Computed values

CsSrF3 (R-3c)
functional: MVS
theoretical electronic band gap: 7.79 eV

Ni5Sb (Cmmm)
functional: HSE06
theoretical electronic band gap: 0.00 eV

orthorhombic Mg3Se4Zn (Amm2), (010) in-plane biaxial strain of -1%
functional: r²SCAN+D4
theoretical electronic band gap: 2.77 eV

VPd2 (Cmcm), on the lattice of VCu2
functional: PBEsol+DMFT
theoretical electronic band gap: 0.00 eV